Simulation summary

scandium aluminate perovskite (Pnma, #62), substitutional Se on the Al site, site fraction 1/8 by r²SCAN -> net spin moment of the cell 1 μB, largest spin moment on one atom 0.298 μB
Cd₂ZnSSe₂(112̄0) surface (P3m1, #156), 4.1 Å thick film by r2SCAN+D4 -> ionization energy 6.1 eV